DFT results

compound & space group & method & result \\
\hline
Cu₄Pt₃ & #148 & r²SCAN & electronic density of states N(E_F) with SO coupling 0.47 per eV per atom; binding energy per atom relative to free atoms (SOC included) 4.56 eV per atom \\
La3AuC & P21/m & r²SCAN & electronic density of states N(E_F) with SO coupling 0.86 per eV per atom \\
ZnTaZr₂ & #123 & r²SCAN & electronic density of states N(E_F) with SO coupling 1.03 per eV per atom; binding energy per atom relative to free atoms (SOC included) 5.10 eV per atom \\
Ca3Pt3Zn & Cmcm & r²SCAN & electronic density of states N(E_F) with SO coupling 0.35 per eV per atom; binding energy per atom relative to free atoms (SOC included) 4.23 eV per atom \\
Pt₃FeSc₄ & #123 & r²SCAN & electronic density of states N(E_F) with SO coupling 0.70 per eV per atom; binding energy per atom relative to free atoms (SOC included) 5.47 eV per atom \\
Ca3Ag2Sn4 & C2/m & r²SCAN & electronic density of states N(E_F) with SO coupling 0.37 per eV per atom \\
Mo₄V₃Ta₂ & #12 & r²SCAN & electronic density of states N(E_F) with SO coupling 0.87 per eV per atom \\
InIrNb & #189 & r²SCAN & electronic density of states N(E_F) with SO coupling 0.42 per eV per atom \\